RbErBeCl6 [P3]; HSE06 hybrid DFT (remark: 4f levels left out); calculated Eg (direct) 6.28 eV